First-principles data

Compound  Symmetry  Method  Result
Rb3NpF8  I4/mmm  DFT-r2SCAN  absolute value of the spin moment μS at the Np site (SOC included) 1.68 Bohr magnetons; net spin moment μS from a spin-orbit calculation 1.88 μB per formula unit
Fe5Rh2Pt5  C2/m  DFT-r2SCAN  absolute value of the spin moment μS at the Rh site (SOC included) 0.53 Bohr magnetons; absolute value of the spin moment μS at the Pt site (SOC included) 0.36 Bohr magnetons; net spin moment μS from a spin-orbit calculation 18.52 μB per formula unit
Co2PdPtGe2  No. 99  DFT-r2SCAN  absolute value of the spin moment μS at the Co site (SOC included) 1.20 Bohr magnetons
UPdGa5  P4/mmm  DFT-r2SCAN  absolute value of the spin moment μS at the U site (SOC included) 2.04 Bohr magnetons
Ba2CeMg2Bi4  No. 12  r2SCAN+rVV10  absolute value of the spin moment μS at the Ce site (SOC included) 1.09 Bohr magnetons
Ra2LaPtO6  No. 225  DFT-r2SCAN  absolute value of the spin moment μS at the Pt site (SOC included) 0.20 Bohr magnetons; net spin moment μS from a spin-orbit calculation 0.56 μB per formula unit
SnNbI6  No. 12  r2SCAN+rVV10  absolute value of the spin moment μS at the Nb site (SOC included) 0.84 Bohr magnetons
KCuAm2S4  No. 63  DFT-r2SCAN  absolute value of the spin moment μS at the Cu site (SOC included) 0.13 Bohr magnetons; absolute value of the spin moment μS at the Am site (SOC included) 5.71 Bohr magnetons; net spin moment μS from a spin-orbit calculation 11.70 μB per formula unit